Calculated properties

Q: What does HSE06@PBE give for ZnCdSiO4 (I212121)?
A: The computed largest Eg near the Fermi energy is 3.877 eV and the computed HOMO-LUMO gap is 3.877 eV.

Task: estimate the GGA-PBE result for ScGa2AlO6 (R3).
Answer: computed largest Eg near the Fermi energy 4.206 eV and computed HOMO-LUMO gap 4.206 eV